Relaxed structures from a DFT study of a Ge vacancy near the interface of SiO2 on Si0.5Ge0.5(001) strained to Si

They can include metastable forms and reference structures, such as a clean host or a free molecule. Learned potentials proposed many of the starting structures, and made any amorphous part.

A periodic cell (Ge87H12O138Si178), relaxed in HSE06:
415
Lattice="10.8886 10.8886 0 -10.8886 10.8886 0 0.5626 0.159 30.5215" pbc="T T T"
O 2.87 8.148 0.163
O -8.023 8.16 0.157
O -2.511 2.664 0.286
O -2.518 13.555 0.278
Si 1.705 7.068 0.613
Si -6.947 9.316 0.643
Si -6.48 15.042 0.636
Si 4.41 15.056 0.624
Si 1.702 17.967 0.608
Si 3.941 9.306 0.654
Si -9.56 12.111 0.733
Si 1.327 12.093 0.702
Si -3.377 7.34 0.79
Si -1.737 9.104 0.758
Si -3.603 12.417 0.772
Si 7.289 12.424 0.796
Si -3.372 18.234 0.799
Si -1.735 20.006 0.773
Si -1.437 3.776 0.863
Si -1.446 14.662 0.867
Si 2.823 5.396 1.901
Si 2.824 16.294 1.891
Si -2.57 5.489 2.028
Ge -5.263 8.22 1.962
Ge 0.139 8.221 1.979
Ge 5.628 8.217 1.973
Si -8.073 10.861 2.034
Si 2.808 10.86 2.027
Si -2.571 16.376 2.035
Ge 0.142 19.112 1.987
Si -2.597 10.816 2.134
Ge -5.174 13.669 2.054
Ge 5.709 13.684 2.055
Ge 0.108 2.619 2.2
Si 8.296 10.823 2.161
Ge 0.117 13.497 2.174
Ge -6.675 6.77 3.342
Ge 4.213 6.765 3.348
Si 1.547 4.071 3.41
Si 1.49 9.538 3.449
Ge -6.668 12.272 3.383
Ge 4.209 12.278 3.374
Si 1.545 14.956 3.391
Si -3.876 4.153 3.486
Ge -1.171 6.791 3.453
Si -9.388 9.537 3.456
Si -4 9.548 3.494
Si 6.885 9.546 3.508
Si -3.874 15.031 3.485
Ge -1.169 17.676 3.457
Ge -1.26 12.153 3.579
Ge 9.629 12.161 3.616
Si -8.007 8.172 4.787
Si -2.58 8.192 4.819
Si 2.871 8.175 4.78
Si -7.994 13.647 4.82
Si 2.881 13.65 4.815
Si -2.578 19.075 4.824
Si -2.591 2.771 4.896
Ge -5.322 5.435 4.861
Ge 0.182 5.392 4.864
Ge 0.151 10.802 4.947
Ge -5.341 10.895 4.887
Ge 5.529 10.9 4.882
Si -2.568 13.647 4.878
Ge -5.319 16.312 4.857
Ge 0.188 16.269 4.86
Ge 0.178 21.693 4.965
Ge 1.567 6.808 6.247
Si -6.712 9.514 6.245
Si 4.15 9.524 6.24
Ge 1.569 17.687 6.242
Si -1.221 4.073 6.273
Ge -3.9 6.82 6.256
Si -1.276 9.489 6.295
Ge -9.292 12.251 6.278
Ge -3.914 12.271 6.279
Ge 1.547 12.262 6.254
Ge 6.926 12.288 6.288
Si -6.686 14.968 6.261
Si -1.218 14.953 6.272
Si 4.186 14.979 6.255
Ge -3.903 17.694 6.255
Si -1.273 20.381 6.289
Ge 5.575 8.215 7.636
Ge 0.168 2.736 7.665
Si -2.574 5.406 7.656
Si 2.879 5.416 7.664
Ge -5.296 8.219 7.667
Ge 0.139 8.169 7.671
Si -7.971 10.854 7.704
Si -2.583 10.863 7.685
Si 2.834 10.853 7.671
Si 8.29 10.88 7.651
Ge 0.151 13.624 7.693
Ge -5.292 13.657 7.685
Ge 5.524 13.657 7.713
Si -2.567 16.282 7.659
Si 2.874 16.307 7.68
Ge 0.15 19.059 7.656
Si 6.935 9.574 9.041
Si 1.571 4.049 9.056
Ge -1.226 6.762 9.08
Ge 4.206 6.817 9.068
Si -3.906 9.535 9.099
Si 1.5 9.53 9.082
Ge -6.592 12.227 9.128
Ge -1.251 12.239 9.116
Ge 9.638 12.248 9.069
Ge 4.087 12.274 9.115
Si -3.887 14.96 9.094
Si 1.532 14.972 9.083
Si 6.976 14.972 9.067
Ge -1.246 17.677 9.061
Ge 4.211 17.705 9.081
Si 1.53 20.414 9.052
Si 8.287 8.22 10.391
Ge 0.173 5.348 10.462
Si -2.585 8.153 10.457
Si 2.843 8.197 10.469
Ge 0.12 10.831 10.539
Ge 5.536 10.905 10.453
Si -7.971 13.621 10.467
Si -2.567 13.64 10.545
Si 8.3 13.64 10.48
Ge -5.268 16.323 10.465
Ge 0.164 16.307 10.477
Ge 5.592 16.287 10.48
Si 2.877 19.123 10.47
Ge 0.154 21.744 10.463
Ge -5.151 10.904 10.614
Si 2.736 13.636 10.591
Ge 6.954 6.908 11.843
Si 9.604 9.52 11.807
Si 4.112 9.619 11.844
Si -1.221 4.051 11.886
Ge 1.6 6.698 11.858
Ge -3.888 6.771 11.888
Si -1.253 9.43 11.889
Si -6.682 9.589 11.872
Ge -9.308 12.23 11.858
Ge 6.91 12.292 11.878
Si -6.605 14.933 11.855
Si -1.262 15.043 11.894
Si 4.186 14.968 11.884
Ge 1.556 17.703 11.865
Ge 1.302 12.302 12.079
Ge -3.675 12.219 12.158
Ge 0.131 8.029 13.207
Ge -5.292 8.231 13.198
Ge 5.522 8.3 13.202
Si 8.224 10.819 13.18
Si -2.589 16.424 13.227
Ge 0.082 19.059 13.206
Ge 0.189 2.707 13.258
Si -2.54 5.384 13.301
Si 2.981 5.358 13.277
Si -7.998 10.89 13.333
Si 2.806 10.921 13.321
Si 2.891 16.314 13.274
Ge -5.256 13.674 13.368
Ge 5.55 13.684 13.36
Si -2.207 10.724 13.608
Ge -0.225 13.706 13.58
Si 1.44 9.46 14.536
Ge 9.611 12.139 14.516
Si 1.621 4.03 14.642
Ge 4.262 6.866 14.642
Ge 4.259 17.749 14.648
Si 1.49 20.345 14.577
Si -3.913 9.47 14.668
Si 6.893 9.564 14.658
Si 1.518 14.999 14.654
Si 7.012 15.007 14.745
Si -3.817 15.082 14.665
Ge -1.265 17.739 14.728
Ge -1.242 6.74 14.773
Ge -6.688 12.3 14.8
Ge 4.157 12.288 14.787
Si -0.361 10.626 15.434
Si -2.148 13.617 15.47
Si 0.063 21.618 15.867
Si 2.767 8.186 15.986
Si 8.377 13.54 15.98
Si 2.867 19.117 16.018
Ge 0.271 5.341 16.065
Ge -5.165 5.611 16.125
Ge 5.864 5.721 16.11
Si -2.745 8.069 16.116
Si 8.246 8.276 16.074
Ge -5.18 10.918 16.085
O 0.209 11.998 16.134
Ge 0.276 16.425 16.064
Si 3.041 2.977 16.23
Ge 5.599 10.901 16.166
Si 2.903 13.794 16.164
O 1.099 0.895 16.569
Si -3.35 12.134 17.059
Si -0.869 14.676 17.111
Si -0.793 3.596 17.248
Si -1.529 9.652 17.21
Si 4.271 4.599 17.335
Si 1.842 6.545 17.373
Si 3.964 9.618 17.356
Si -6.808 9.698 17.36
Si 9.44 9.77 17.364
Si 7.304 12.048 17.419
O 2.093 13.099 17.44
Si 4.125 15.382 17.363
Si 1.862 17.526 17.419
Si 0.487 12.857 17.497
Si 0.824 1.996 17.724
O 2.317 2.647 17.719
O -2.418 10.952 17.72
Ge -4.061 7.065 17.805
Ge 6.957 7.204 17.781
O 3.109 5.636 17.877
O 8.412 10.938 17.91
O 3.004 16.458 17.917
H 3.043 10.579 18.025
H -7.716 10.677 18.015
O -3.789 13.179 18.238
H -1.604 15.024 18.326
O -0.82 8.951 18.516
H -1.217 4.021 18.594
O 4.96 14.787 18.63
O -5.811 14.879 18.614
O 1.093 7.123 18.692
O 6.783 12.871 18.726
O 1.149 18.143 18.742
O -0.881 19.857 18.677
Si -5.555 8.553 18.913
Si 5.336 8.573 18.881
O 0.101 12.049 18.852
O 0.353 1.186 19.042
Si -4.441 14.289 19.225
Si -0.274 7.661 19.348
O -3.369 4.434 19.415
O -1.355 6.443 19.399
Si 6.287 14.26 19.384
O -3.328 15.433 19.519
O -1.255 17.329 19.478
Si -0.225 18.59 19.451
Si -2.909 5.987 19.652
O 5.942 9.863 19.714
Si -2.84 16.978 19.682
O -4.892 9.786 19.788
O -6.201 7.544 20.041
O 4.759 7.554 20.034
Si -0.029 12.122 20.464
Si 0.107 1.252 20.633
O -4.88 13.655 20.63
O 0.117 8.155 20.832
O 0.696 13.48 20.941
O 5.823 13.99 20.89
O 0.169 19.067 20.941
O -1.586 12.103 20.963
O 9.414 12.122 21.032
O 0.797 2.614 21.114
O 0.663 10.784 21.083
O -3.121 6.266 21.25
Si 5.684 10.417 21.217
Si -5.238 10.354 21.271
O -10.128 10.796 21.268
O -6.284 11.583 21.305
O 4.664 11.661 21.302
O -7.484 13.915 21.331
O -3.086 17.326 21.264
O 3.239 13.821 21.517
Si 4.597 7.688 21.642
Si -6.084 13.166 21.586
Si -6.335 7.632 21.657
Si 4.702 13.215 21.748
Si 0.027 9.46 21.773
O 7.095 10.927 21.786
O 1.684 4.969 21.853
O -3.863 10.909 21.885
O 1.575 15.827 21.853
Si 0.084 20.358 21.905
Si 1.943 3.357 21.966
O 3.071 7.31 22.005
O -1.548 9.727 22.043
Si 1.728 14.198 21.954
O 3.032 18.125 22.015
O -5.923 9.139 22.102
O 5.014 9.2 22.06
Si -2.295 11.158 22.088
Si 8.636 11.188 22.117
O 9.401 9.766 22.161
O -5.363 6.611 22.437
O 5.542 6.666 22.447
Si -3.864 6.071 22.681
Si -3.839 17.037 22.674
Si 2.351 6.1 22.798
Si 2.295 16.923 22.804
O -5.591 13.446 23.102
O -3.852 15.462 23.073
O -3.896 4.521 23.161
O 0.772 9.189 23.173
O 5.197 13.401 23.278
O 0.818 20.051 23.3
O 1.352 13.647 23.425
O 1.771 2.774 23.459
O -2.099 11.815 23.541
O 3.473 5.286 23.623
O 8.718 11.889 23.559
O 3.424 16.1 23.612
O 1.305 6.719 23.852
O -3.181 6.936 23.87
O 1.282 17.546 23.891
O -3.201 17.858 23.912
Si -4.644 14.39 24.006
Si 6.187 14.372 24.117
H 2.151 3.218 24.219
H 1.774 14.023 24.2
Si 0.654 8.106 24.364
Si 0.658 18.928 24.446
O -0.878 7.806 24.699
O -0.886 18.663 24.74
O -3.659 13.443 24.861
Si -2.775 12.095 24.972
Si 8.09 12.107 25.02
O 7.175 13.439 24.985
Si 3.956 5.11 25.138
O -5.536 15.206 25.084
Si 3.891 16 25.143
Si -2.287 7.237 25.186
O 5.308 15.241 25.158
Si -2.301 18.118 25.228
O -3.687 10.817 25.421
O 7.214 10.8 25.45
O 1.378 8.668 25.678
O 2.783 4.211 25.814
O 4.124 6.551 25.825
O 2.722 15.109 25.825
O 4.043 17.465 25.796
O 1.358 19.434 25.793
O -2.087 5.853 26.019
O -1.566 12.354 26.01
O 9.332 12.352 26.023
O -2.12 16.717 26.035
O -2.928 8.378 26.15
O 7.963 8.366 26.206
O -5.441 8.828 26.196
O 5.449 8.842 26.242
H -8.109 10.573 26.315
Si -4.003 9.564 26.409
H 2.833 10.612 26.367
Si 6.895 9.56 26.451
O 0.794 2.679 26.647
O 0.778 13.558 26.671
Si -6.337 7.657 26.89
Si 4.556 7.66 26.919
Si -8.758 9.405 26.921
Si 2.133 9.432 26.885
Si -0.7 2.244 27.139
Si 2.065 3.563 27.106
Si -0.722 13.122 27.143
Si 2.048 14.444 27.127
O -1.479 3.633 27.481
Si -1.87 5.212 27.49
O -7.624 8.4 27.537
O 3.223 8.374 27.498
O -1.502 14.506 27.499
Si -1.887 16.087 27.507
O -7.731 13.518 27.839
O 3.16 13.513 27.833
O -3.982 10.18 27.915
O 5.344 15.034 27.919
O -5.562 15.06 27.918
O -5.472 6.825 27.989
O 5.409 6.852 28.045
O 1.06 9.918 28.001
O 6.928 10.185 27.95
O 1.084 20.815 28.045
O 1.637 4.759 28.091
O 1.634 15.632 28.127
O -0.666 6.041 28.217
O -0.672 16.921 28.211
O -3.253 5.383 28.304
O 5.404 12.348 28.304
O -5.478 12.361 28.282
O -3.262 16.272 28.329
O -0.506 1.185 28.358
O -0.536 12.054 28.355
Si -6.288 13.735 28.526
Si 4.599 13.727 28.531
Si 6.053 16.345 28.579
Si -4.845 16.356 28.604
Si 0.144 10.745 29.048
Si -4.712 11.126 29.007
Si 6.179 11.122 29.035
Si 0.612 5.52 29.075
Si 11.044 10.765 29.07
Si 0.603 16.415 29.083
O -0.956 9.743 29.703
O 9.934 9.77 29.721
O 1.45 6.692 29.806
O -5.77 10.223 29.841
O 1.438 17.596 29.804
H -3.11 7.251 29.884
O 5.12 10.21 29.853
H -3.104 18.149 29.893
O -3.617 11.794 29.983
O 7.266 11.793 30.016
O 0.034 4.469 30.144
O -6.457 14.059 30.103
O 4.42 14.068 30.105
O 5.785 5.389 30.208
O 0.019 15.375 30.156
O 5.787 16.284 30.185
H 2.503 2.303 30.303
O 1.007 11.206 30.328
H 2.504 13.162 30.263
O -9.883 11.23 30.356

A periodic cell (Ge87H12O138Si178, charge -1, net moment 1 μB), relaxed in HSE06:
415
Lattice="10.8886 10.8886 0 -10.8886 10.8886 0 0.5626 0.159 30.5215" pbc="T T T"
O 2.875 8.148 0.163
O -8.017 8.158 0.154
O -2.505 2.664 0.286
O -2.511 13.554 0.277
Si 1.71 7.07 0.617
Si -6.941 9.313 0.644
Si -6.475 15.044 0.641
Si 4.417 15.056 0.628
Si 1.708 17.966 0.609
Si 3.947 9.306 0.658
Si -9.55 12.106 0.723
Si 1.332 12.096 0.708
Si -3.369 7.338 0.792
Si -1.732 9.104 0.762
Si -3.597 12.417 0.775
Si 7.295 12.423 0.796
Si -3.364 18.232 0.799
Si -1.728 20.003 0.774
Si -1.432 3.774 0.867
Si -1.439 14.662 0.868
Si 2.83 5.397 1.903
Si 2.831 16.295 1.894
Si -2.561 5.489 2.032
Ge -5.255 8.22 1.962
Ge 0.146 8.222 1.983
Ge 5.636 8.217 1.972
Si -8.066 10.861 2.031
Si 2.814 10.859 2.03
Si -2.564 16.376 2.035
Ge 0.15 19.111 1.988
Si -2.591 10.817 2.135
Ge -5.167 13.67 2.055
Ge 5.716 13.683 2.056
Ge 0.124 2.617 2.191
Si 8.305 10.822 2.159
Ge 0.125 13.502 2.177
Ge -6.665 6.771 3.343
Ge 4.223 6.763 3.348
Si 1.556 4.068 3.409
Ge -6.66 12.27 3.383
Ge 4.218 12.276 3.377
Si 1.554 14.959 3.395
Si -3.867 4.152 3.488
Ge -1.163 6.79 3.458
Si -9.38 9.538 3.455
Si -3.992 9.547 3.496
Si 1.498 9.538 3.453
Si 6.896 9.545 3.507
Si -3.866 15.03 3.487
Ge -1.16 17.674 3.459
Ge -1.251 12.153 3.58
Ge 9.648 12.16 3.607
Si -7.996 8.176 4.786
Si -2.571 8.194 4.822
Si 2.882 8.171 4.778
Si -7.985 13.645 4.821
Si 2.891 13.651 4.816
Si -2.569 19.073 4.825
Si -2.568 2.77 4.887
Ge -5.311 5.438 4.861
Ge 0.194 5.389 4.864
Ge 0.16 10.804 4.949
Ge -5.332 10.897 4.889
Ge 5.542 10.898 4.882
Si -2.559 13.648 4.879
Ge -5.31 16.312 4.859
Ge 0.197 16.27 4.864
Ge 0.187 21.692 4.965
Ge 1.579 6.803 6.246
Si -6.703 9.516 6.248
Si 4.163 9.519 6.236
Ge 1.583 17.69 6.24
Si -1.211 4.076 6.275
Ge -3.893 6.824 6.26
Si -1.267 9.489 6.297
Ge -9.285 12.251 6.28
Ge -3.904 12.271 6.281
Ge 1.557 12.263 6.255
Ge 6.958 12.282 6.274
Si -6.676 14.964 6.262
Si -1.207 14.95 6.274
Si 4.201 14.98 6.253
Ge -3.892 17.692 6.257
Si -1.26 20.377 6.289
Ge 5.583 8.208 7.639
Ge 0.173 2.734 7.668
Si -2.559 5.416 7.66
Si 2.889 5.411 7.666
Ge -5.286 8.225 7.673
Ge 0.154 8.167 7.666
Si 2.851 10.849 7.662
Si -7.963 10.856 7.708
Si -2.57 10.866 7.689
Si 8.302 10.868 7.656
Ge 0.162 13.623 7.697
Ge -5.281 13.656 7.688
Ge 5.568 13.66 7.685
Si -2.558 16.28 7.66
Si 2.887 16.309 7.675
Ge 0.161 19.055 7.657
Si 6.951 9.554 9.049
Si 1.572 4.051 9.058
Ge -1.219 6.782 9.087
Ge 4.217 6.808 9.073
Si -3.9 9.547 9.105
Si 1.511 9.528 9.073
Ge -6.586 12.229 9.132
Ge -1.236 12.236 9.124
Ge 9.645 12.243 9.072
Ge 4.147 12.268 9.066
Si -3.872 14.954 9.098
Si 1.552 14.973 9.075
Si 6.992 14.979 9.065
Ge -1.225 17.663 9.063
Ge 4.22 17.707 9.083
Si 1.539 20.412 9.054
Si 8.295 8.188 10.401
Ge 5.551 10.895 10.447
Ge 0.174 5.355 10.46
Si -2.563 8.19 10.471
Si 2.852 8.194 10.463
Ge 0.157 10.838 10.537
Si -7.973 13.621 10.47
Si 2.82 13.63 10.519
Si 8.306 13.639 10.48
Ge -5.259 16.309 10.473
Ge 0.169 16.286 10.484
Ge 5.616 16.302 10.481
Si 2.883 19.12 10.476
Ge 0.157 21.735 10.468
Ge -5.143 10.918 10.625
Si -2.547 13.646 10.552
Si 9.607 9.501 11.807
Si 4.137 9.598 11.843
Si -1.221 4.057 11.884
Ge 1.591 6.714 11.857
Ge -3.874 6.799 11.888
Ge 6.99 6.851 11.87
Si -1.255 9.49 11.917
Si -6.677 9.593 11.873
Ge -9.307 12.227 11.86
Ge 6.916 12.286 11.877
Si -6.614 14.934 11.864
Si -1.199 14.982 11.924
Si 4.207 14.972 11.865
Ge 1.564 17.689 11.863
Ge 1.417 12.329 11.984
Ge -3.674 12.246 12.17
Ge 0.119 8.051 13.201
Ge -5.28 8.254 13.21
Ge 5.543 8.27 13.193
Si 8.229 10.807 13.176
Ge 0.077 19.033 13.207
Ge 0.188 2.71 13.254
Si -2.542 5.394 13.297
Si 2.969 5.372 13.275
Si -8.001 10.885 13.338
Si 2.821 10.911 13.292
Si -2.566 16.342 13.26
Si 2.9 16.296 13.271
Ge -5.273 13.679 13.387
Ge 5.549 13.679 13.355
Ge -0.153 13.528 13.518
Si -2.201 10.815 13.653
Si 1.413 9.489 14.528
Ge 9.615 12.134 14.508
Si 1.612 4.041 14.64
Ge 4.236 6.889 14.645
Si 1.511 14.936 14.586
Ge 4.264 17.746 14.629
Si 1.481 20.332 14.568
Si -3.918 9.518 14.679
Si 6.899 9.546 14.653
Si 7.01 15.011 14.735
Si -3.853 15.062 14.727
Ge -1.261 17.7 14.731
Ge -1.252 6.761 14.767
Ge -6.699 12.292 14.817
Ge 4.153 12.275 14.779
Si -0.385 10.665 15.438
Si -2.346 13.51 15.598
Si 0.061 21.61 15.862
Si 2.741 8.215 15.976
Si 8.374 13.538 15.964
Ge 0.252 16.323 16.031
Si 2.829 19.067 16.001
Ge 0.256 5.356 16.057
Ge -5.166 5.617 16.117
Ge 5.826 5.742 16.11
Si -2.749 8.097 16.111
Si 8.248 8.251 16.067
Ge -5.232 10.896 16.14
Si 2.895 13.795 16.144
Si 3.03 2.986 16.228
Ge 5.603 10.892 16.154
O 0.275 11.982 16.152
O 1.087 0.884 16.584
Si -0.945 14.615 17.108
Si -0.803 3.604 17.233
Si -1.553 9.686 17.226
Si -3.463 12.127 17.204
Si 4.245 4.615 17.341
Si 9.433 9.755 17.348
Si 4.125 15.372 17.342
Si 1.822 6.566 17.367
Si -6.877 9.647 17.36
Si 3.961 9.624 17.353
Si 7.306 12.042 17.404
Si 1.82 17.459 17.385
Si 0.487 12.867 17.5
O 2.089 13.154 17.454
Si 0.81 2.003 17.719
O 2.301 2.653 17.717
Ge -4.068 7.081 17.792
Ge 6.94 7.205 17.779
O -2.477 10.935 17.784
O 3.077 5.647 17.881
O 8.413 10.93 17.897
O 2.996 16.436 17.906
H -7.794 10.607 18.031
H 3.057 10.6 18.025
H -1.522 15.032 18.389
O -0.839 8.967 18.526
O -3.926 13.045 18.481
H -1.232 4.023 18.579
O 4.96 14.778 18.614
O -5.855 14.884 18.627
O 1.076 7.143 18.691
O 6.794 12.871 18.713
O 1.112 18.094 18.707
O -0.887 19.847 18.667
Si -5.581 8.548 18.907
Si 5.327 8.574 18.882
O 0.119 12.049 18.86
O 0.334 1.217 19.051
Si -0.291 7.677 19.347
Si -4.515 14.298 19.305
O -3.376 4.442 19.409
O -1.366 6.452 19.401
Si 6.289 14.258 19.366
Si -0.242 18.57 19.432
O -3.363 15.423 19.504
O -1.287 17.325 19.49
Si -2.923 6 19.638
O 5.93 9.861 19.729
Si -2.872 16.966 19.678
O -4.939 9.806 19.768
O 4.751 7.551 20.038
O -6.184 7.536 20.06
Si -0.025 12.13 20.465
Si 0.061 1.255 20.636
O 0.099 8.164 20.838
O -4.976 13.818 20.764
O 5.828 13.98 20.875
O 0.177 19.059 20.916
O -1.582 12.117 20.966
O 9.365 12.097 21.02
O 0.695 13.488 20.951
O 0.66 10.793 21.096
O 0.712 2.62 21.163
O -3.14 6.278 21.239
Si 5.656 10.411 21.227
Si -5.254 10.381 21.252
O -10.162 10.799 21.262
O -6.287 11.62 21.308
O 4.646 11.663 21.305
O -3.119 17.297 21.267
O -7.576 13.889 21.435
O 3.243 13.839 21.504
Si 4.575 7.682 21.642
Si -6.329 7.654 21.669
Si -6.148 13.194 21.667
Si 4.701 13.221 21.734
Si 0.018 9.469 21.778
O 7.061 10.908 21.824
O 1.623 4.975 21.892
O -3.867 10.925 21.854
O 1.579 15.84 21.851
Si 0.064 20.345 21.881
Si 1.847 3.359 22.029
O 3.05 7.292 21.998
Si 1.734 14.211 21.95
O 3.037 18.142 22.029
O -5.935 9.171 22.097
O 4.971 9.199 22.065
O -1.553 9.747 22.062
O 9.375 9.734 22.133
Si -2.303 11.176 22.081
Si 8.612 11.158 22.115
O -5.358 6.651 22.475
O 5.522 6.673 22.465
Si -3.861 6.088 22.68
Si -3.864 17.023 22.68
Si 2.329 6.1 22.812
Si 2.299 16.934 22.804
O -3.89 15.453 23.099
O -3.902 4.536 23.154
O 0.769 9.196 23.176
O -5.654 13.43 23.194
O 5.193 13.411 23.265
O 0.794 20.047 23.281
O 1.373 13.664 23.427
O 1.632 2.81 23.53
O -2.133 11.844 23.535
O 3.456 5.28 23.629
O 8.732 11.85 23.562
O 3.426 16.106 23.613
O 1.311 6.736 23.885
O -3.149 6.939 23.863
O 1.282 17.55 23.892
O -3.205 17.847 23.909
Si -4.675 14.39 24.048
Si 6.187 14.376 24.103
H 1.806 14.043 24.195
H 2.056 3.238 24.277
Si 0.662 8.128 24.379
Si 0.651 18.933 24.436
O -0.866 7.83 24.735
O -0.889 18.659 24.747
O -3.677 13.45 24.899
Si -2.787 12.104 24.978
Si 8.092 12.102 25.012
O 7.184 13.438 24.955
Si 3.935 5.12 25.148
O -5.549 15.23 25.122
Si 3.895 15.999 25.142
Si -2.277 7.243 25.191
O 5.31 15.236 25.157
Si -2.307 18.114 25.224
O -3.688 10.816 25.423
O 7.207 10.805 25.455
O 1.397 8.708 25.679
O 2.766 4.215 25.822
O 4.09 6.565 25.831
O 2.725 15.106 25.823
O 4.047 17.461 25.8
O 1.361 19.453 25.772
O -2.079 5.855 26.02
O -1.566 12.355 26.006
O 9.327 12.358 26.022
O -2.126 16.717 26.037
O -2.937 8.374 26.154
O 7.955 8.365 26.199
O -5.447 8.832 26.201
O 5.443 8.844 26.242
H -8.099 10.58 26.319
Si -4.006 9.564 26.412
H 2.855 10.636 26.401
Si 6.89 9.561 26.45
O 0.792 2.676 26.664
O 0.779 13.556 26.674
Si -6.341 7.658 26.893
Si 4.549 7.665 26.923
Si -8.759 9.411 26.912
Si 2.145 9.454 26.9
Si -0.707 2.244 27.143
Si 2.061 3.563 27.12
Si -0.723 13.122 27.142
Si 2.05 14.444 27.126
O -1.482 3.635 27.485
Si -1.869 5.215 27.492
O -7.634 8.397 27.531
O 3.226 8.388 27.515
O -1.502 14.507 27.496
Si -1.886 16.088 27.508
O -7.728 13.521 27.844
O 3.163 13.515 27.833
O -3.98 10.182 27.916
O 5.346 15.038 27.919
O -5.556 15.057 27.924
O -5.476 6.829 27.994
O 5.409 6.849 28.038
O 1.064 9.931 28.011
O 6.926 10.182 27.951
O 1.077 20.818 28.031
O 1.637 4.762 28.101
O 1.636 15.635 28.122
O -0.665 6.045 28.22
O -0.668 16.921 28.209
O -3.254 5.39 28.299
O -5.478 12.36 28.285
O 5.408 12.351 28.304
O -3.259 16.273 28.333
O -0.542 12.056 28.355
O 10.369 12.069 28.36
Si -6.285 13.735 28.532
Si 4.602 13.729 28.533
Si 6.053 16.348 28.581
Si -4.843 16.357 28.606
Si -4.709 11.126 29.011
Si 6.181 11.124 29.036
Si 0.612 5.525 29.081
Si 0.141 10.752 29.055
Si 11.041 10.762 29.067
Si 0.606 16.415 29.082
O -0.955 9.744 29.704
O 9.937 9.763 29.718
O 1.451 6.697 29.811
O -5.766 10.221 29.841
O 1.442 17.594 29.803
H -3.098 7.249 29.885
O 5.121 10.213 29.854
H -3.095 18.148 29.892
O -3.612 11.796 29.983
O 7.271 11.794 30.013
O 0.033 4.47 30.144
O -6.452 14.06 30.108
O 4.424 14.071 30.105
O 5.785 5.394 30.209
O 0.021 15.372 30.151
O 5.792 16.285 30.186
H 2.513 2.288 30.283
O -9.879 11.226 30.347
O 0.997 11.217 30.338
H 2.514 13.155 30.263
